First-principles data

When HfMo3Cr2N6 (P3m1, no. 156) is calculated with PBEsol, the DOS within ~0.4 eV of E_F is 0.554 states/eV per atom.
When Mn5Al6 (Immm) is calculated with PBEsol, the DOS within ~0.4 eV of E_F is 0.736 states/eV per atom, the spin polarization ratio near the Fermi energy is -42.38 % and the largest on-site spin moment is 2.310 Bohr magnetons.
When TaNb2MoW12 (Fmmm, no. 69) (4 GPa) is calculated with PBEsol, the DOS within ~0.4 eV of E_F is 0.430 states/eV per atom.
When BaZn2 (Imma, no. 74) is calculated with HLE17, the DOS within ~0.4 eV of E_F is 0.716 states/eV per atom.
We ran PBEsol on LuAu2O4 (I41/a, no. 88) (remark: doubtful: the cells may be in different spin or electronic states, so their differences needn't come from the stated change) and found that its DOS within ~0.4 eV of E_F is 0.534 states/eV per atom.
We ran HISS on V3Co4Ge2Si2 (Immm, no. 71) and found that its DOS within ~0.4 eV of E_F is 0.365 states/eV per atom.
When Ba2MnNbO6 (Fm-3m) (spins alternating (001) planes) is calculated with AM05+SOC, the DOS within ~0.4 eV of E_F is 0.139 states/eV per atom, the largest on-site spin moment is 3.522 Bohr magnetons and the maximum absolute site-resolved orbital moment m_orb is 0.002 Bohr magnetons.
When PdAuAl2 (P-3m1) is calculated with LDA, the DOS within ~0.4 eV of E_F is 0.411 states/eV per atom.
When GaTeS (P21/c, no. 14) is calculated with LDA (remark: doubtful), the DOS within ~0.4 eV of E_F is 0.198 states/eV per atom.
When Hf2TaCo9 (R-3m, no. 166) is calculated with r2SCAN, the DOS within ~0.4 eV of E_F is 1.313 states/eV per atom.
When Co2AlSi (Fm-3m, no. 225) (AFM, alternating (001) planes) is calculated with OFR2, the DOS within ~0.4 eV of E_F is 0.533 states/eV per atom, the largest on-site spin moment is 0.579 Bohr magnetons and the energy difference ΔE relative to the calculation started from ferromagnetic (FM) order is 51.50 meV per Co atom.
We ran PBEsol on Hf4Zn2In5 (P2/m, no. 10) and found that its DOS within ~0.4 eV of E_F is 0.420 states/eV per atom.
When Ti10Mn8FeMo (I4/mmm, no. 139) is calculated with EV93, the DOS within ~0.4 eV of E_F is 1.296 states/eV per atom.
We ran AM05 on Sn6N6TeS2 (P-31m) and found that its DOS within ~0.4 eV of E_F is 0.240 states/eV per atom.
We ran r2SCAN on NbCr6Ge6 (P6/mmm, no. 191) and found that its DOS within ~0.4 eV of E_F is 0.838 states/eV per atom.
When W2Fe3Si (P63/mmc) (spins parallel) is calculated with HSE06, the DOS within ~0.4 eV of E_F is 0.187 states/eV per atom, the spin polarization ratio near the Fermi energy is 8.83 % and the largest on-site spin moment is 2.713 Bohr magnetons.
We ran MS2 on MoCo3NiSi7 (Pmm2, no. 25) and found that its DOS within ~0.4 eV of E_F is 0.273 states/eV per atom.
We ran r2SCAN on CuCoSnTe4 (Imma) and found that its DOS within ~0.4 eV of E_F is 0.374 states/eV per atom, its arithmetic mean of the Voigt and Reuss shear moduli is 28.83 GPa, its Young's modulus (Voigt–Reuss–Hill average) is 74.65 GPa, its polycrystalline Poisson's ratio ν (Hill average) is 0.294, its aggregate compressional wave velocity V_P is 3.811 km/s and its S-wave velocity of the polycrystalline material is 2.057 km/s.
We ran PBEsol+SOC on Fe2Ni9Si (P4/mmm, no. 123) and found that its DOS within ~0.4 eV of E_F is 0.856 states/eV per atom, its largest on-site spin moment is 2.832 Bohr magnetons and its maximum absolute site-resolved orbital moment m_orb is 0.053 Bohr magnetons.
When Sc8AlInBi2N4 (Imm2, no. 44) (under biaxial strain of +3% in the (001) plane) is calculated with LDA, the DOS within ~0.4 eV of E_F is 0.519 states/eV per atom.
We ran r2SCAN on Ba4Sn3Ge9 (Cm, no. 8) (under uniaxial strain of -0.8% in the [001] direction) and found that its DOS within ~0.4 eV of E_F is 0.385 states/eV per atom, its E(ε) − E(0) is 0.317 meV/atom and its uniaxial normal stress (compression negative) is -0.517 GPa.
We ran r2SCAN on In6N3As2Sb (Cm) and found that its DOS within ~0.4 eV of E_F is 0.093 states/eV per atom.
We ran r2SCAN on La6Zn4CdSi (Cmmm, no. 65) and found that its DOS within ~0.4 eV of E_F is 0.833 states/eV per atom, its arithmetic mean of the Voigt and Reuss shear moduli is 25.34 GPa, its Young's modulus (Voigt–Reuss–Hill average) is 65.27 GPa, its polycrystalline Poisson's ratio ν (Hill average) is 0.288, its aggregate compressional wave velocity V_P is 3.661 km/s and its S-wave velocity of the polycrystalline material is 1.999 km/s.
We ran r2SCAN on ZrSn3S4Te4 (C2) and found that its DOS within ~0.4 eV of E_F is 0.312 states/eV per atom.